DFT results

* tetragonal BaCu2O2 (space group I41/amd, no. 141), substitutional lead impurity at the copper site, 1/12 substitution: PBEsol energy of substitution 1.02 eV
* LuH2O2Cl (space group P21/m), neutral Lu vacancy, 24-atom cell, from the pure elements: PBEsol defect formation enthalpy ΔH_f 13.31 eV
* trigonal CeH2P2O6 (space group P-3m1, no. 164), atomically thin sheet, 2 layers thick: PBEsol electron affinity (EA) 5.02 eV
* trigonal NaNiO6I (11-20) surface (space group P312, no. 149), 9.9-Å-thick slab: HSE06 E_vac − E_VBM 8.63 eV
* orthorhombic Rb2Ag2CdHgSe4 (space group C222, no. 21): HSE06 density 5.962 g/cm3, average distance from each atom to its closest neighbor 2.934 angstrom, unit-cell parameter a 6.221 angstrom, lattice parameter b 14.62 angstrom, c lattice constant 6.222 angstrom, average bond length from Hg to its 8 closest atoms 2.941 angstrom
* ZnInNO (space group Pca21), (100) surface, 8.8 Å film: MACE-MPA-0 (machine-learned potential) surface energy per unit area 1.06 J m-2
* La2FeCoCGe2 (space group Cm), (010) surface, 4.0 Å film: r2SCAN (remark: doubtful: it includes the strain energy of another functional's geometry) surface energy per unit area 1.53 J m-2
* tetragonal Ag3Cu2 (101) surface (space group P4/mmm, no. 123), 11.1-Å-thick slab: HSE06 density of states within about 0.2 eV of the Fermi energy 0.236 states/eV per atom